- hydroxylated α-Al2O3(0001) slab bearing 15.3 bridging OH per square nanometer of surface, band of the antisymmetric Ru-C stretch of C bonded to O and Ru (mixed with the skeletal bend at C bonded to three C and Ru; the higher in wavenumber of 2 such; one mode per cell) at the reacting site after the step Ru(dmbd)(CO)3 → Ru(dmbd)(CO)2* + CO (dmbd = 2,3-dimethylbutadiene), A_cell = 1.4 nm²: rev-vdW-DF2 (remark: not checked against measurements; the product may have lower forms) IR intensity per cell from the dynamic dipole normal to the surface 0.0 km/mol
- TiN(111) with a full next-N-site layer of O, one in three of them bearing H, band of the symmetric Ti-O stretch of OH bonded to three Ti (mixed with the symmetric Ti-O stretch of O bonded to three Ti; the lower in wavenumber of 2 such; one mode per cell), A_cell = 0.9 nm²: r²SCAN+rVV10 (remark: not checked against measurements; an idealized termination) IR intensity per cell from the dynamic dipole normal to the surface 0.6 km/mol
- hydroxylated monoclinic HfO2(001), with 7.6 bridging OH per nm², band of the O-H stretch of OH bonded to two Hf (one mode per cell) at the reacting site after the step O-H* + MoO2Cl2 → O-MoO2Cl* + HCl, 1.1 nm² cell: PBEsol (remark: not checked against measurements; the product may have lower forms) IR intensity per cell from the dynamic dipole normal to the surface 32 km/mol
- alpha-cristobalite SiO2 (101) surface carrying 4.9 × 10¹⁴ single silanols/cm², band of the bend of OH bonded to Si and Ta (mixed with the Si-O stretch of OH bonded to Si and Ta; motion of the slab's own bonds; one mode per cell) at the reacting site before the step Ta-O-H* + HfCl4 → Ta-O-HfCl3* + HCl (earlier: TaCl5 binds at O-H and loses Cl as HCl, then H2O replaces the grafted group's Cl with OH, releasing HCl (four times)), A_cell = 1.6 nm²: PBEsol (remark: not checked against measurements; rough, from few k-points) total in-plane IR intensity per cell (both components added) 9.9 km/mol
- bare Mo(110), band of the In-C stretch of CH3 bonded to In (one mode per cell) at the reacting site after the step InMe3 → InMe2* + Me*, 1.1 nm² cell: rev-vdW-DF2 (remark: not checked against measurements; the product may have lower forms) IR intensity per cell from the dynamic dipole normal to the surface 7.0 km/mol
- hydroxyl-terminated hexagonal La2O3(0001) with a surface OH density of 10.0 nm⁻², band of the bend of OH bonded to two La and Mo (mixed with the Mo-O stretch of O bonded to La and Mo; the higher in wavenumber of 2 such; one mode per cell) at the reacting site after the step O-H* + MoO2Cl2 → O-MoO2Cl* + HCl, A_cell = 1.2 nm²: rev-vdW-DF2 (remark: not checked against measurements; one of several forms of this termination; the product may have lower forms) IR intensity per cell from the dynamic dipole normal to the surface 7.7 km/mol
- OH-terminated amorphous InGaZnO4 (6.9 OH nm⁻²), band of the antisymmetric Al-C stretch of CH3 bonded to Al (mixed with the skeletal bend at Al bonded to two C and two O; one mode per cell) at the reacting site after the step O-H* + AlMe3 → O-AlMe2* + CH4, A_cell = 1.2 nm²: PBEsol (remark: not checked against measurements; one small patch, and a learned potential made the glass; the product may have lower forms) IR intensity per cell from the dynamic dipole normal to the surface 6.4 km/mol
- hydroxylated monoclinic ZrO2(-111), with 4.5 bridging OH per nm², band of the Zr-O stretch of OH bonded to Hf and Zr (one mode per cell) at the reacting site after the step O-HfCl3* + H2O → O-HfCl2(OH)* + HCl (earlier: HfCl4 binds at O-H and loses Cl as HCl), 1.3 nm² cell: rev-vdW-DF2 (remark: not checked against measurements; the product may have lower forms; less sure, as it couples to atoms that were held) IR intensity per cell from the dynamic dipole normal to the surface 7.7 km/mol
- dimerized Si(100) slab (2×1 reconstruction, one terminal H per dimer atom), band of the umbrella of CH3 bonded to O (mixed with the antisymmetric deformation of CH3 bonded to C; antisymmetric deformation of CH3 bonded to O; one mode per cell) at the reacting site after the step Si-H* + Hf(MeCp)2Me(OMe) → Si-Hf(MeCp)2(OMe)* + CH4, A_cell = 1.2 nm²: rev-vdW-DF2 (remark: not checked against measurements; the product may have lower forms) IR intensity per cell from the dynamic dipole normal to the surface 0.5 km/mol
- clean Ru(0001), band of the antisymmetric deformation of CH3 bonded to Al (2 modes per cell) at the reacting site after the step AlMe2(OiPr) → AlMe(OiPr)* + Me*, A_cell = 1.0 nm²: PBEsol (remark: not checked against measurements; the product may have lower forms) IR intensity per cell from the dynamic dipole normal to the surface 0.0 km/mol
- β-Si3N4(0001) with 6.0 NH2 and 6.0 NH per nm², band of the N-H stretch of weakly hydrogen-bonded NH bonded to two Si (one mode per cell) at the reacting site before the step N-H* + Ru(EtCp)(dmpd) → N-Ru(EtCp)* + Hdmpd (dmpd = 2,4-dimethylpentadienyl), 1.5 nm² cell: PBEsol (remark: not checked against measurements; rough, from few k-points) total in-plane IR intensity per cell (both components added) 430 km/mol
- (2×1)-reconstructed Ge(100) surface with each dimer capped by one OH and one H and all OH on the same side of the row, band of the bend of OH bonded to Ge (the higher in wavenumber of 2 such; one mode per cell) at the reacting site after the step O-H* + HfCl4 → O-HfCl3* + HCl, A_cell = 1.3 nm²: rev-vdW-DF2 (remark: not checked against measurements; the product may have lower forms) IR intensity per cell from the dynamic dipole normal to the surface 1.4 km/mol
- Si0.5Ge0.5(100) with each dimer bearing OH at its Si end and H at its Ge end, on alternating sides from dimer to dimer along the row, band of the Ge-H stretch of GeH bonded to Ge and two Si (one mode per cell) at the reacting site before the step O-H* + MoO2Cl2 → O-MoO2Cl* + HCl, A_cell = 1.2 nm²: PBEsol (remark: not checked against measurements; one random arrangement of the alloy; rough, from few k-points) total in-plane IR intensity per cell (both components added) 45 km/mol
- clean Ir(111), band of the antisymmetric Ir-O stretch of O bonded to three Ir (2 modes per cell) at the reacting site after the step MoO2Cl2 → MoOCl2* + O*, A_cell = 1.0 nm²: r²SCAN+rVV10 (remark: not checked against measurements; the product may have lower forms) IR intensity per cell from the dynamic dipole normal to the surface 0.0 km/mol
- clean Rh(111), band of the antisymmetric deformation of CH3 bonded to N (the higher in wavenumber of 2 such; 2 modes per cell) at the reacting site before the step NMe2* + H* → HNMe2 (earlier: HNMe2 dissociates at a bond to H), A_cell = 1.0 nm²: rev-vdW-DF2 (remark: not checked against measurements) IR intensity per cell from the dynamic dipole normal to the surface 3.1 km/mol
- bare Pt(111), band of the Mo-O stretch of O bonded to Mo (one mode per cell) at the reacting site after the step MoO2Cl2 → MoO2Cl* + Cl*, 1.1 nm² cell: rev-vdW-DF2 (remark: not checked against measurements; the product may have lower forms) IR intensity per cell from the dynamic dipole normal to the surface 19 km/mol